DFT results

monoclinic ordered Al₀.₇₅Ga₀.₂₅O in No. 5 (+2% biaxial strain in the (001) plane, other dimensions held) was studied in r2SCAN meta-GGA, where its median optical excitation energy equals 7.173 eV, its total energy per atom referenced to zero strain equals 9.625 meV/atom and its mean biaxial stress (tension positive) equals 6.006 GPa.